First-principles data

With r²SCAN+rVV10, we obtain for RbScBr3 [P63/mmc] a largest local moment of 0.33 μB, a μ0M of 0.00 T, an abs((N_↑ − N_↓)/(N_↑ + N_↓)) at EF of 0.00 % and a FM stabilisation energy against the most favourable competing order of -4 meV per magnetic atom.
With r²SCAN+U, at the ground state's structure, we obtain for sulfospurrite (calcium silicosulfate) a Ce(III) 5d level depth below EC (est.) of 0.80 eV.
With DFT (r2SCAN), we obtain for Mn2GaAl [Pmmm] a formation energy of -0.3 eV per atom.
With HSEsol, we obtain for Ag16Al15BTe8Se24 [P1] a magnetization M of 0.0 μ_B/atom.
With DFT (r2SCAN), we obtain for the (20-1) surface plane of Zr2ZnAs [P21/m] a work function of 4.0 eV.
With DFT (r2SCAN), we obtain for the (01-12) surface plane of rhombohedral CuTi2S4 a work function of 4.9 eV.
With DFT (r2SCAN), we obtain for MgMnO3 [R-3] a mean surface energy of the equilibrium morphology of 1.41 J m-2, an area fraction of the dominant facet family in the Wulff shape of 45 %, an ECS flatness of 1.41, a crystal elongation from the Wulff construction of 1, a sphericity (Wulff construction) of 0.92 and a nanoparticle formation energy (size 5 nm) of -2.344 eV per atom.
Calculations on HgIn2Se3 [R3m] with r²SCAN+rVV10 yield a density ρ of 6.25 g/cm³, an energy above the convex hull of competing phases of 127 meV/atom and a cohesive energy of 2.79 eV per atom.
Calculations on Ba7Pt5 [C2/m] with r²SCAN+rVV10 yield a shear modulus of elasticity of 13 GPa and a modulus of elasticity of 35 GPa.
With r²SCAN+rVV10, we obtain for MnGe2Se4 [C2/m] a barrier height for layer gliding of 7.65 meV/Å².
With DFT (r2SCAN), we obtain for Pt3Bi2S2 [I213] a K0 of 82 GPa.
Calculations on La3Si2O [P-1] with r²SCAN+rVV10 yield a formation energy of -1.5 eV per atom.
Calculations on the (111) surface of Pd6PtIn [C2/m] with DFT (r2SCAN) yield a γ_surf of 1.7 J m-2.
With DFT (r2SCAN), we obtain for the (110) surface plane of half-Heusler NbCoSn (remark: on (110), next to Co and Nb) a final-state energy for NH3 dissociation onto adjacent sites (r2SCAN) of -1.79 eV.
Calculations on Sr3Sc2O6 [R-3c] with r²SCAN+rVV10 yield an atomic volume of 14 A^3/atom.
Calculations on Ba4Hf3O10 [I4/mmm] with DD-RSH-CAM with spin-orbit coupling yield a theoretical bandgap energy of 6.4 eV.
Calculations on Na12Ba [I4/mmm] with DFT (r2SCAN) yield an atomic volume of 40 A^3/atom.
Calculations on the (001) surface of Zn2Si2SbP3 [C2] with DFT (r2SCAN) yield a γ_surf of 0.7 J m-2.
Calculations on Mg3Ta2O8 [R-3m] with hybrid DFT (HSE06) yield a theoretical bandgap energy of 6.0 eV.
Measurements on KGdW2O8 (C2/c) find a density of 7.27 g/cm³ (single crystal). With DFT (r2SCAN), we obtain for monoclinic KGdW a density ρ of 7.14 g/cm³, an energy above the convex hull of competing phases of -43 meV/atom and a cohesive energy of 6.38 eV per atom.
With r²SCAN+rVV10, we obtain for Ca2Ni3Rh [R-3m] a shear modulus of elasticity of 52 GPa and a modulus of elasticity of 136 GPa.
With DFT (r2SCAN), we obtain for Y2Ge2O7 [P-1] a theoretical bandgap energy of 4.5 eV.
Calculations on the (110) surface of YAg8 [I4/mmm] with DFT (r2SCAN) yield a work function of 4.1 eV.
With revTPSS, we obtain for AlHf4N3 [P63/mmc] a formation energy of -1.5 eV per atom.